* ordered Sn<sub>0.5</sub>Ge<sub>0.5</sub>O<sub>2</sub> [R-3m]: DFT (r2SCAN) (remark: doubtful) directional harmonic mean hole mass ⟨1/m<sub>h</sub>*⟩⁻¹ 3.857 mₑ
* CuHgO<sub>2</sub> [P3m1]: DFT (LDA) ρ 9.331 g/cm^3, mean nearest-neighbor separation 1.967 Å, a-axis lattice constant 3.203 Å, unit-cell edge length c 5.930 Å, mean distance d<sub>avg</sub> of the 4 nearest atoms from the Hg site 2.225 Å
* ordered In<sub>0.5</sub>Ga<sub>0.5</sub>Sb [P3m1]: MACE-MPA-0 (machine-learned potential) E<sub>f</sub> -0.13 eV atom⁻¹
* ordered Ga<sub>0.5</sub>Al<sub>0.5</sub>Sb [Cm]: PET-MAD-S 1.6 (machine-learned potential) (remark: without LO-TO splitting) highest Γ-point phonon frequency 327 1/cm
* Ge<sub>2</sub>Al<sub>2</sub>Te<sub>5</sub> [P-3m1], +2.4% biaxial strain parallel to (0001): rev-vdW-DF2 (remark: doubtful) DOS within ~0.2 eV of E<sub>F</sub> 0.104 states/eV per atom
* Sr<sub>2</sub>PtO<sub>2</sub>S<sub>2</sub> [Imm2]: WC (remark: doubtful) DOS within ~0.2 eV of E<sub>F</sub> 0.129 states/eV per atom
* tetragonal SRO [I4/mcm], +3.6% [100] uniaxial strain: WC magnetic moment 0.29 Bohr magnetons per atom [experimental value: unstrained SrRuO3 (Pnma): saturation moment per atom = 0.32 μB]
* CSiO<sub>4</sub> [Cmmm]: DFT-PBEsol E<sub>f</sub> -1.06 eV atom⁻¹
* GeSSe, sheet, uniaxially strained in-plane by -1.2%, normal to a shortest lattice vector: DFT-PBE energy relative to the unstrained structure 0.962 meV per atom, uniaxial stress (tension positive) -0.500 N/m
* HfSnO<sub>4</sub> [Pnc2]: DFT-PBE theoretical minimum vertical band gap 3.093 eV
* ordered Ba<sub>0.5</sub>Ca<sub>0.5</sub>TiO<sub>3</sub> [Imm2], +1% biaxial strain parallel to (100): DFT-PBEsol theoretical band-gap energy 2.30 eV
* zinc-blende ZnS, +1.2% biaxial strain parallel to (001): HSE06@PBE theoretical band-gap energy 3.04 eV [experimental value: unstrained ZnS (β, F-43m): band gap = 3.54 eV (300 K)]
* AlGaB2P4 [P-42m]: WC (remark: without LO-TO splitting) highest Γ-point phonon frequency 668 1/cm
* ordered ScIn<sub>0.5</sub>Al<sub>0.5</sub>O<sub>3</sub> [R3]: SevenNet-0 (machine-learned potential) Hill-averaged shear modulus G<sub>H</sub> 75.97 GPa, Young's modulus E in the Hill approximation 199.1 GPa, c<sub>11</sub> 306.3 GPa, c<sub>12</sub> 151.4 GPa, c<sub>13</sub> 112.0 GPa, c<sub>33</sub> 237.0 GPa
* Fe<sub>3</sub>Co<sub>2</sub> [I4/mmm], ε<sub>biax</sub> = +2.25% in the (001) plane, all other strains zero: MEAM (force field) energy relative to the unstrained structure 15.11 meV per atom, half-trace of the in-plane stress tensor (compression negative) 8.737 GPa
* ordered Si<sub>1.5</sub>Ge<sub>1.5</sub>N<sub>4</sub> [Pm]: DFT (r2SCAN) theoretical band-gap energy 3.87 eV